Calculated properties

r²SCAN+rVV10 gives Li2Ag8Pb5Mg5S20 in I-4 a net magnetization of 0.00 Bohr magnetons per atom.

r2SCAN meta-GGA gives calcium hexafluorosilicate in P1̄ a net magnetization of 0.00 Bohr magnetons per atom.

r2SCAN meta-GGA gives RbSrCaNF₂ in P3m1 a net magnetization of 0.00 Bohr magnetons per atom.

r2SCAN meta-GGA gives La₃SnN in P6₃/mmc a net magnetization of 0.28 Bohr magnetons per atom.

r2SCAN meta-GGA predicts that Ti7InAl2B8Sb in P3m1 has a net magnetization of 0.00 Bohr magnetons per atom.

GGA-PBEsol predicts that Ta2WC3 in P63mc has a net magnetization of 0.00 Bohr magnetons per atom.

HSE06 hybrid DFT gives RaTiO3 in Pbcm a net magnetization of 0.00 Bohr magnetons per atom.

r2SCAN meta-GGA predicts that Ni7Pd2B8 in C2/m has a net magnetization of 0.00 Bohr magnetons per atom.